First-principles data

Task: estimate the B3LYP-D4/C-PCM result for the first transition state in the aqueous oxidation of the Si-H bond of SiH2F-H by HO2⁻ (3 further explicit waters, etchant at 1 mol/L, multistep oxidation; at this point: Si-O forms).
Answer: Si–H(leaving group) distance 1.473 Å, unsigned wavenumber of the imaginary mode 36 cm-1, Si-O distance (forming bond) 2.716 Å and angle between the incoming and leaving groups at the reaction center 76 °

Task: estimate the ωB97X-D3(BJ) result for the pre-reactive complex for gas-phase ligand exchange between SiH₃N(CH₃)₂ and Al(CH₃)₂Cl to form SiH₂ClN(CH₃)₂ and AlH(CH₃)₂ (in the singlet electronic state).
Answer: r_Si–H (bond cleaved in the reaction) 1.47 Å, bond order (Mayer) of the Si–H bond broken on going from reactants to products 0.96, r_Al–Cl (bond cleaved in the reaction) 2.17 Å, bond order (Mayer) of the Al–Cl bond broken on going from reactants to products 0.97, d(Si–Cl) for the bond formed by the reaction 3.25 Å and Si-Cl Mayer bond order (bond formed by the reaction) 0.07

Q: What does ωB97X-D3(BJ) give for gaseous Si3H8⁻ (doublet, anion of: trisilane) (remark: the ion is at best metastable)?
A: The centre-to-ligand Si–H distance is 1.507 Å, the Si-Si distance (center to ligand) is 2.437 Å, the H-Si-H angle (at the central atom) is 104 degrees, the H-Si-Si angle (at the central atom) is 100 degrees and the Si-Si-Si angle (at the central atom) is 146 degrees.

Q: What does ωB97X-D3(BJ) give for the transition state of the gas-phase oxidative addition MoCp2 + SiH4 → MoH(SiH3)Cp2 (S = 0 pathway) (remark: spin-contaminated)?
A: The length of the breaking Si–H bond is 1.49 Å, the MBO(Si–H) for the breaking bond is 0.86, the Mo-Si distance (forming bond) is 3.50 Å, the MBO(Mo···Si) for the bond being formed is 0.12, the Mo-H distance (forming bond) is 2.50 Å and the MBO(Mo···H) for the bond being formed is 0.09.

Q: What does ωB97X-D3(BJ) give for the transition state of the gas-phase reaction MoH2Cp2 + cyclo[OSiH2OSiH2] → MoH(OSiH2OSiH3)Cp2 (singlet path; second reactant: a molecular model of a siloxane ring of two Si; surface modeled: silica)?
A: The Si-H distance (forming bond) is 1.51 Å and the MBO(Si···H) for the bond being formed is 0.71.

Task: estimate the PBE0-D3(BJ) result for gaseous SiH3(CH2SiMe3).
Answer: Si-H internuclear separation (center-ligand) 1.488 Å, Si-C internuclear separation (center-ligand) 1.866 Å, partial charge on the central Si from IAO population analysis 0.64 e and Bader charge of the central Si atom 2.72 e

Task: estimate the ωB97X-D3(BJ) result for the reactant complex of the gas-phase ligand exchange SiH3N(CH3)2 + Al(C2H5)3 → SiH2(CH2CH3)(N(CH3)2) + AlH(C2H5)2 (in the singlet electronic state).
Answer: r_Si–H (bond cleaved in the reaction) 1.48 Å, bond order (Mayer) of the Si–H bond broken on going from reactants to products 0.95, r_Al–C (bond cleaved in the reaction) 1.99 Å, bond order (Mayer) of the Al–C bond broken on going from reactants to products 1.03, d(Si–C) for the bond formed by the reaction 3.41 Å and Si-C Mayer bond order (bond formed by the reaction) 0.00

Q: What does ωB97X-D3(BJ) give for the transition state for the abstraction channel leading to SiH₂N(CH₃)₂ + NH₃ in the gas-phase reaction of SiH₃N(CH₃)₂ with NH₂ (on the doublet potential energy surface)?
A: The length of the breaking Si–H bond is 1.60 Å, the MBO(Si–H) for the breaking bond is 0.71, the N-H distance (forming bond) is 1.53 Å and the MBO(N···H) for the bond being formed is 0.30.

Task: estimate the B3LYP-D4/C-PCM result for the second transition state in the aqueous cleavage of the Si-H bond of Si(OH)2F-H by water (3 further explicit waters, in pure water, associative path; at this point: Si-H breaks and H transfer).
Answer: Si–H(leaving group) distance 1.733 Å and unsigned wavenumber of the imaginary mode 594 cm-1

Q: What does ωB97X-D3(BJ) give for the silyl-transfer reaction SiH₃N(CH₃)₂ + SiH₂Cl₂ → CH₃N(CH₃)SiH₂SiHCl₂ + H₂ in the gas phase?
A: The Si–H bond distance (reacting bond, first reactant) is 1.49 Å, the MBO(Si–H) for the reacting bond in the first reactant is 0.95, the Si partial charge in the first reactant (Hirshfeld scheme) is 0.34 e, the d(H–Si) of the reacting bond in the second reactant is 1.47 Å and the MBO of the reacting H–Si bond in reactant 2 is 0.94.

Q: What does B3LYP-D4/C-PCM give for the second transition state in the aqueous cleavage of the Si-H bond of SiH(SiH3)2-H (a cluster model of silicon) by OH⁻ (1 further explicit water, etchant at 1 mol/L, associative path; at this point: Si-H breaks and H transfer)?
A: The Si–H(leaving group) distance is 2.553 Å and the unsigned wavenumber of the imaginary mode is 197 cm-1.

Task: estimate the B3LYP-D4/C-PCM result for the first transition state in the aqueous oxidation of the Si-H bond of Si(SiH3)(CH3)(OH)-H (a cluster model of silicon with carbon) by H2O2 (3 further explicit waters, etchant at 1 mol/L, multistep oxidation; at this point: Si-O forms and 2 H transfers).
Answer: Si–H(leaving group) distance 1.490 Å, unsigned wavenumber of the imaginary mode 551 cm-1, Si-O distance (forming bond) 1.928 Å and angle between the incoming and leaving groups at the reaction center 86 °